Simulation summary

Compound	Symmetry	Case	Method	Remark	Substitution energy [eV]
Y4As3Te	Pmmm	Se substituting for Te, 1 in 4	GGA-PBEsol	-	-1.1
Zr5Pb3Se	P63/mcm	P substituting for Se, 1 in 4	GGA-PBEsol	-	-0.4
tetragonal In4BiTe2	I4_1/amd	Te-site Cl (Cl_Te), 1/8 substitution	HSE06 hybrid DFT	-	-0.8
monoclinic ScFe6Ga6	C2/m	Ga-site Si (Si_Ga) (site 2 of 3), 1/12 substitution	r2SCAN+rVV10	doubtful: it includes the strain energy of another functional's geometry	-0.1
orthorhombic Sr5Pt2Sn	Fmmm	Pt-site Ag (Ag_Pt), 1/8 substitution	r2SCAN meta-GGA	-	1.6
double perovskite barium lutetium tantalate	-	Ta-site Mo (Mo_Ta), 1/4 substitution	r2SCAN meta-GGA	-	4.2
rhombohedral ordered GaP0.2As0.6Sb0.2	R3m	As-site Bi (Bi_As) (site 1 of 3), 1/12 substitution	OFR2	doubtful: it includes the strain energy of another functional's geometry	1.1
monoclinic ordered Hf0.5Ti0.5NbO4	Pm	O-site Se (Se_O) (site 1 of 8), 1/16 substitution	HSE06 hybrid DFT	-	2.7